First-principles data

r2SCAN predicts that CoSiV in F-43m, no. 216 has a lowest zone-centre optic mode frequency (negative when imaginary) of 306.7 cm-1, an average electronic part of the relative permittivity of 24.49, an orientationally averaged refractive index in the long-wavelength limit of 4.949 and a birefringence n_∥ − n_⊥ relative to the optic axis of 0.000. PBE predicts that AlLaS8Ta2 in C2, no. 5 has a calculated band-gap energy of 0.85 eV. PBEsol gives TiNiSi2 in P4/mmm (+3% uniaxial strain along [001]) an average DOS within approximately ±0.2 eV of the Fermi level of 0.504 states/eV per atom, a ΔE vs. the undeformed cell of 7.351 meV/atom and a tension-positive uniaxial stress of 6.295 GPa. PBEsol predicts that Al2O6ScY in P4/mmm, no. 123 has an E_form of -3.16 eV/atom.